| compound | symmetry | case | method | remark | result | experiment |
|---|---|---|---|---|---|---|
| monoclinic C28H32ZnO9 | #5 | - | HSE06+D3 | - | ⟨d_NN⟩ (Zn site, 12-fold coordination) 2.418 angstrom | - |
| cubic IrRuO3 | #221 | - | MACE-MPA-0 (machine-learned potential) | without LO-TO splitting | highest phonon wavenumber at q = 0 (without LO–TO splitting) 600 cm⁻¹ | - |
| TiTaSTe3 | P3m1 | - | OFR2 | doubtful: it includes the strain energy of another functional's geometry | E_f -0.72 eV atom⁻¹ | - |
| cubic TaCoCu4 | #216 | - | SevenNet-l3i5 (machine-learned potential) | without LO-TO splitting | highest phonon wavenumber at q = 0 (without LO–TO splitting) 400 cm⁻¹ | - |
| trigonal In2AgAu3Sn3 | #156 | fixed In2CuAu3Sn3 cell | HSE | - | calculated band gap E_g 0.00 eV | - |
| orthorhombic NaO2Cl | #63 | - | SevenNet-0 (machine-learned potential) | doubtful: it relaxed to a cell whose proportions differ from the given one's by over 8% | E_f -0.66 eV atom⁻¹ | NaO2Cl (C2/c): formation enthalpy -72.65 kcal/mol (298 K) |
| hexagonal CaLiP | #194 | - | PBEsol+SOC | - | m_e* 0.49 m_e | - |
| tetragonal U2Ir2Sn | #127 | - | PET-OMat-S (machine-learned potential) | - | E_f -0.54 eV atom⁻¹ | - |
| tetragonal Y2Hf3NbRh6 | #107 | - | PET-OMat-S (machine-learned potential) | - | polycrystalline shear modulus in the Voigt-Reuss-Hill approximation 30.66 GPa; polycrystalline Young's modulus (Hill) 85.24 GPa; elastic stiffness coefficient c11 188.3 GPa; elastic stiffness coefficient c12 84.74 GPa; elastic stiffness coefficient c13 104.8 GPa; elastic stiffness coefficient c33 204.2 GPa | - |
| Ta2NbWSe8 | Pmm2 | +4.5% biaxial strain in the (010) plane | HSE | - | calculated band gap E_g 0.00 eV | - |
| D022 VPt3 | I4/mmm | -3% uniaxial strain along [001], other dimensions held | r²SCAN | - | calculated band gap E_g 0.00 eV | - |
| tetragonal Cs2CdZnF6 | #123 | P4/mmm ordering, 33% unlike pairs | HSE | - | V/N 17.0 Å^3/atom | - |
| monoclinic HfPt2S2Se4 | #8 | - | PET-OMat-S+D3(BJ) (machine-learned potential) | - | polycrystalline shear modulus in the Voigt-Reuss-Hill approximation 18.19 GPa; polycrystalline Young's modulus (Hill) 46.96 GPa; Voigt-Reuss-Hill Poisson ratio ν_VRH 0.291 | - |
| orthorhombic Cs2ZnSi | #63 | (001)-plane biaxial strain: -3% | HSE | - | V/N 37.6 Å^3/atom | - |
| YPb2 | Cmcm | - | LDA | doubtful: it includes the strain energy of another functional's geometry | E_f -0.50 eV atom⁻¹ | YPb2 (phase not stated): formation enthalpy -111.7 kJ/mol (direct isoperibol calorimetry) |
| tetragonal Ba2MgAg3Sn4 | #115 | - | LAK | - | density of states within about 0.2 eV of the Fermi energy 0.435 states/eV per atom | - |
| monoclinic Cs4Te3Se | #6 | - | GGA-PBEsol | - | V/N 41.4 Å^3/atom | - |
| B4N2PAs | Cm | - | GGA-PBEsol | - | E_f -0.18 eV atom⁻¹ | - |
| Ti4Au3 | I4/mmm | - | GGA-PBEsol | - | E_f -0.41 eV atom⁻¹ | - |
| trigonal LaHBrI | #156 | - | HSE06+D3(BJ) | - | calculated band gap E_g 4.32 eV | - |
| tetragonal NpCuPO | #129 | uniaxial strain ∥ [001]: +0.8% | GGA-PBEsol | - | strain averaged over the two transverse directions -0.241 % | - |
| Ca4Ti3O10 | I4/mmm | at 10 GPa | HSE | - | calculated band gap E_g 3.46 eV | - |
| orthorhombic TaNbAs2 | #44 | - | GGA-PBEsol | - | V/N 17.1 Å^3/atom | - |
| rhombohedral Ni2S3 | #166 | under 4.5 GPa | N12 | - | density of states within about 0.2 eV of the Fermi energy 0.386 states/eV per atom | - |
| tetragonal HfTiNbSn | #99 | - | r²SCAN | - | unit-cell parameter a 3.515 angstrom; lattice parameter c 6.317 angstrom; mass per unit volume 9.320 g/cm^3; mean nearest-neighbor separation 2.904 angstrom | - |
| HgGaBr4 | P-1 | - | HSE06+D3 | - | unit-cell parameter a 6.855 angstrom; lattice parameter b 7.021 angstrom; lattice parameter c 9.947 angstrom; mass per unit volume 4.823 g/cm^3; mean nearest-neighbor separation 2.382 angstrom; shortest Br–neighbor distance in the first coordination shell 2.311 angstrom | - |
| Pt3AgRh4 | P2/m | - | GGA-PBEsol | - | density of states within about 0.2 eV of the Fermi energy 1.448 states/eV per atom | - |
| orthorhombic Y3GaO6 | #36 | under 2.5 GPa | r²SCAN | - | photon energy at which the absorption coefficient reaches 10 μm⁻¹ 5.407 eV; optical reflectivity at a wavelength of 589 nm 11.07 %; refractive index at 589 nm 1.998; k at 589 nm 0.000; refractive index at 193 nm 2.516; k at 193 nm 0.548 | - |
| tetragonal LaCoAl6 | #123 | - | vdW-DF-cx | - | calculated band gap E_g 0.00 eV | - |
| hexagonal Al4SiC4 | #186 | (0001)-plane biaxial strain: -1% | GGA-PBEsol | - | m_e* 0.32 m_e | - |
| tetragonal AgAlSiTe4 | #82 | uniaxial strain ∥ [001]: +2.4% | r²SCAN | - | directional harmonic mean hole mass ⟨1/m_h*⟩⁻¹ 0.329 m_e; strain energy 1.561 meV atom⁻¹; axial stress under uniaxial loading (tensile positive) 0.710 GPa | - |
| LaZnAg3Si2 | Amm2 | - | GGA-PBEsol | - | V/N 18.0 Å^3/atom | - |